amorphous Si3N4 with 4.3 NH2 and 4.3 NH per nm², reaction HexSH → C6H13S* + H* (by S-H scission, opening one of the surface's Si-N bonds; HexSH = hexanethiol), 1.16 nm² cell / ωB97M-V//r2SCAN+rVV10 (remark: r2SCAN+rVV10 missed its lab check on barriers; its edge-sharing tetrahedra may be unusually reactive; one patch of a glass that a learned potential made; the slab has a lower form) / activation barrier (from the adsorbed state): 0.88 eV / transition-state energy (relative to the separated reactants): -0.02 eV
hydroxylated wz-ZnO(0001) with 5.6 bridging OH per nm², reaction O-H* + SnI4 → O-SnI3* + HI (first ligand exchange), surface supercell of 1.08 nm² / rev-vdW-DF2//r2SCAN+rVV10 (remark: r2SCAN+rVV10 missed its lab check on barriers; the polar slab has an unscreened field) / activation barrier (from an intermediate): 2.10 eV / transition-state energy (relative to the separated reactants): -0.82 eV / reverse barrier (from an intermediate): 0.86 eV / overall barrier (largest rise from any state to a later one, desorption included): 2.15 eV
wurtzite-type CoO(0001) surface with a bridging OH coverage of 5.7 nm⁻² (model of the native oxide of Co), reaction C2H3O2* + H2 → AcOH + H* at a full inhibitor layer of acetic acid (bound by AcOH + OH* → C2H3O2* + H2O; 5.7 per nm²), supercell area of 1.40 nm² / rev-vdW-DF2//r2SCAN+rVV10 (remark: r2SCAN+rVV10 missed its lab check on layers' densities and losses; a higher saddle may lie on the way; the saddle may be that of another motion; the top comes before the co-reactant splits; this method nearly closes the oxide's gap) / activation barrier (from the adsorbed state): 0.89 eV / transition-state energy (relative to the separated reactants): 0.81 eV
H-covered 4H-SiC(11-20), reaction SiH2(g) + H* → SiH3* (insertion in a surface bond) at a surface Si atom, 1.07 nm² cell / RPBE//r2SCAN+rVV10 (remark: not checked against measurements) / activation barrier (from the adsorbed state): 0.11 eV / reverse barrier: 1.60 eV